First-principles data

[r²SCAN] platinum dialuminide in Fm-3m, bound P–vacancy pair, with the vacancy on the Pt site,, P next to 8 Al, including the vacancy's formation, P taken from PH3 with release of H2, removed Pt referred to the pure element (remark: not checked against measurements): heat of solution without zero-point correction = 1.24 eV, solution energy E_sol including zero-point energy = 1.04 eV
[optB86b-vdW on r²SCAN geometries] ruthenium monosilicide in Pm-3m, W-for-Si substitution (W_{Si}), rich limits set by the pure elements or spontaneous vacancies, ignoring other compounds (remark: not checked against measurements; may not be converged with the cell's size): heat of solution of bulk tungsten at the Ru-rich limit = 2.18 eV, heat of solution of bulk tungsten at the Si-rich limit = 2.78 eV
[DD-PBE0 on r²SCAN geometries] an extra Ti atom in amorphous Al2O3, charge +4, Fermi level at mid-gap, mean over cells' lowest sites (remark: not checked against measurements; a learned potential made the glass): solution energy relative to a free Ti atom = -6.06 eV
[optB86b-vdW on r²SCAN geometries] nickel disilicide in Fm-3m, Zn in an interstitial position (Zn_{i}) (remark: not checked against measurements; it pushes an atom of Si off its site): solution energy of Zn relative to bulk Zn = 3.33 eV
[optB86b-vdW on r²SCAN geometries] rhodium aluminide in Pm-3m, Si-for-Rh substitution (Si_{Rh}) (remark: not checked against measurements): heat of solution of silicon (references: bulk Si and bulk Rh) = 3.49 eV
[optB86b-vdW on r²SCAN geometries] CoSi2 in Fm-3m, interstitial Os (remark: not checked against measurements): solution energy of Os relative to bulk Os = 0.52 eV
[PBE0-D3(BJ) on r²SCAN+rVV10 geometries] La2Si2O7 in the amorphous state, one Kr atom, at one cell's lowest site, centred 2.25 Å from the nearest atom of the undisturbed glass, closest contact Kr to O 2.88 Å (remark: not checked against measurements; a learned potential made the glass; bonds of the glass change): incorporation energy E_inc (free-gas reference, negative means bound) = 0.69 eV
[PBEsol on r²SCAN geometries] titanium diboride in P6/mmm, Pt-for-Ti substitution (Pt_{Ti}), rich limits set by the pure elements or spontaneous vacancies, ignoring other compounds (remark: not checked against measurements; may not be converged with the cell's size): heat of solution of bulk platinum at the Ti-rich limit = 5.92 eV, heat of solution of bulk platinum at the B-rich limit = 2.53 eV
[r²SCAN] iridium oxide in P42/mnm, Ag-for-Ir substitution (Ag_{Ir}), rich limits set by the pure elements or spontaneous vacancies, ignoring other compounds (remark: not checked against measurements): heat of solution of bulk silver at the Ir-rich limit = 3.12 eV, heat of solution of bulk silver at the O-rich limit = 0.26 eV
[r²SCAN+rVV10 on rescaled r²SCAN geometries] tantalum nitride in P-6m2, Br in an interstitial position (Br_{i}), most stable site, Br takes a site of N and pushes that atom out, Br next to 6 N and 6 Ta, host N displaced off the lattice sites, Br taken from Br2 gas (remark: not checked against measurements; the small cell strains the interstitial, raising its energy): heat of solution without zero-point correction = 11.69 eV, heat of solution with the ZPE correction calculated in r2SCAN = 11.74 eV
[RPBE on r²SCAN geometries] purple plague in Fm-3m, Ag-for-Al substitution (Ag_{Al}) (remark: not checked against measurements): heat of solution of silver (references: bulk Ag and bulk Al) = 0.83 eV
[PBEsol on r²SCAN geometries] ScAl in Pm-3m, Ag on Sc's site, rich limits set by the pure elements or spontaneous vacancies, ignoring other compounds (remark: not checked against measurements): heat of solution of bulk silver at the Sc-rich limit = 0.82 eV, heat of solution of bulk silver at the Al-rich limit = -0.12 eV
[PBEsol on r²SCAN geometries] strontium interstitial in amorphous SiBCN with 8% hydrogen, charge 0, mean over cells' lowest sites (remark: not checked against measurements; the glass is a bond-switching model; the guest binds to a flaw of the glass in some cells; the glass settled further in some cells; this method may prefer other sites): solution energy referenced to bulk Sr = -2.96 eV, solution energy relative to a free Sr atom = -4.77 eV
[RPBE on rescaled r²SCAN geometries] ruthenium aluminide in Pm-3m, Br in an interstitial position (Br_{i}), most stable site, Br next to 2 Al and 4 Ru, host Al displaced off the lattice sites, Br taken from Br2 gas (remark: not checked against measurements; the small cell strains the interstitial, raising its energy): heat of solution without zero-point correction = 6.97 eV, heat of solution with the ZPE correction calculated in r2SCAN = 7.01 eV
[r²SCAN] titanium disilicide in Cmcm, bound Cl–vacancy pair, with the vacancy on the Si site,, the lowest of the inequivalent Si sites, Cl next to 4 Ti and 8 Si, including the vacancy's formation, Cl taken from HCl with release of H2, removed Si referred to the pure element (remark: not checked against measurements): heat of solution without zero-point correction = 3.23 eV, solution energy E_sol including zero-point energy = 3.22 eV
[HSE06 on r²SCAN geometries] Ir atom dissolved interstitially in amorphous Si4O5N2, charge +1, Fermi level at mid-gap, mean over cells' lowest sites (remark: not checked against measurements; a learned potential made the glass): solution energy relative to a free Ir atom = -3.03 eV
[RPBE on r²SCAN geometries] gold in Fm-3m, Al at a substitutional site (Al_{Au}) (remark: not checked against measurements): solution energy of Al relative to bulk Al = -0.75 eV
[r²SCAN+rVV10 on r²SCAN geometries] borosilicate glass with 4 B per 15 Si and one extra La atom, charge +3, Fermi level at mid-gap, mean over cells' lowest sites (remark: not checked against measurements; the glass is a bond-switching model): solution energy referenced to bulk La = 0.27 eV, solution energy relative to a free La atom = -3.95 eV
[r²SCAN] niobium nitride in P-6m2, Mn-for-Nb substitution (Mn_{Nb}), rich limits set by the pure elements or spontaneous vacancies, ignoring other compounds (remark: not checked against measurements): heat of solution of bulk manganese at the Nb-rich limit = 2.09 eV, heat of solution of bulk manganese at the N-rich limit = -0.57 eV
[HSE06 on r²SCAN geometries] W atom dissolved interstitially in amorphous Al3O3N, charge +3, Fermi level at mid-gap, mean over cells' lowest sites (remark: not checked against measurements; a learned potential made the glass): solution energy relative to a free W atom = -4.28 eV
[PBE0-D3(BJ) on r²SCAN+rVV10 geometries] low-density SiO2 glass, one NO molecule, at one cell's lowest site, centred 3.28 Å from the nearest atom of the undisturbed glass, closest contact N to O 3.12 Å (remark: not checked against measurements; the glass is a bond-switching model; the search can miss sites where the gas takes an electron or reacts): incorporation energy E_inc (free-gas reference, negative means bound) = -0.25 eV
[r²SCAN+rVV10] MgAl2O4 in the amorphous state, one Kr atom, at one cell's lowest site, centred 2.12 Å from the nearest atom of the undisturbed glass, closest contact Kr to O 2.61 Å (remark: not checked against measurements; a learned potential made the glass; bonds of the glass change): incorporation energy E_inc (free-gas reference, negative means bound) = 2.09 eV, ZPE correction to the solution energy = 0.02 eV
[PBEsol on r²SCAN geometries] niobium trialuminide in I4/mmm, Au-for-Al substitution (Au_{Al}), the lowest of the inequivalent sites, rich limits set by the pure elements or spontaneous vacancies, ignoring other compounds (remark: not checked against measurements): heat of solution of bulk gold at the Nb-rich limit = -0.45 eV, heat of solution of bulk gold at the Al-rich limit = 0.12 eV
[r²SCAN] iridium monosilicide in Pnma, Zn-for-Ir substitution (Zn_{Ir}), rich limits set by the pure elements or spontaneous vacancies, ignoring other compounds (remark: not checked against measurements): heat of solution of bulk zinc at the Ir-rich limit = 0.97 eV, heat of solution of bulk zinc at the Si-rich limit = -0.49 eV
[r²SCAN] niobium in Im-3m, Ag in an interstitial position (Ag_{i}) (remark: not checked against measurements): solution energy of Ag relative to bulk Ag = 4.10 eV
[r²SCAN on r²SCAN+rVV10 geometries] amorphous Sc2O3, one triplet O2 molecule, at one cell's lowest site, centred 2.32 Å from the nearest atom of the undisturbed glass, closest contact O to Sc 2.38 Å (remark: not checked against measurements; a learned potential made the glass; the search can miss sites where the gas takes an electron or reacts; the gas is partly an ion, which semilocal DFT favours; some of the gas's spin passes to the glass): incorporation energy E_inc (free-gas reference, negative means bound) = 0.90 eV
[PBEsol on rescaled r²SCAN geometries] N3Nb4 in I4/mmm, bound O–vacancy pair, with the vacancy on the N site,, the lowest of the inequivalent N sites, O next to 6 Nb, including the vacancy's formation, O taken from H2O with release of H2, removed N referred to the pure element (remark: not checked against measurements): heat of solution without zero-point correction = 1.39 eV, heat of solution with the ZPE correction calculated in r2SCAN = 1.16 eV
[r²SCAN on r²SCAN+rVV10 geometries] MgSiO3 in the amorphous state, one He atom, at one cell's lowest site, centred 2.76 Å from the nearest atom of the undisturbed glass, closest contact He to O 2.77 Å (remark: not checked against measurements; a learned potential made the glass): incorporation energy E_inc (free-gas reference, negative means bound) = 0.02 eV
[r²SCAN] extra Ti atom in FSG dielectric (SiOF) (7% F), charge 0, mean over cells' lowest sites (remark: not checked against measurements; the glass is a bond-switching model): solution energy referenced to bulk Ti = 2.09 eV, solution energy relative to a free Ti atom = -2.55 eV
[PBEsol on r²SCAN geometries] an extra Ir atom in amorphous Ga2O3, charge +3, Fermi level at mid-gap, mean over cells' lowest sites (remark: not checked against measurements; a learned potential made the glass; the glass settled further in some cells): solution energy referenced to bulk Ir = 1.16 eV, solution energy relative to a free Ir atom = -7.22 eV
[optB86b-vdW on r²SCAN geometries] tantalum hemicarbide in P-3m1, Be in an interstitial position (Be_{i}) (remark: not checked against measurements): solution energy of Be relative to bulk Be = 1.70 eV
[RPBE on r²SCAN geometries] zirconium disilicide in Cmcm, Mg-for-Zr substitution (Mg_{Zr}), rich limits set by the pure elements or spontaneous vacancies, ignoring other compounds (remark: not checked against measurements): heat of solution of bulk magnesium at the Zr-rich limit = 2.48 eV, heat of solution of bulk magnesium at the Si-rich limit = 0.82 eV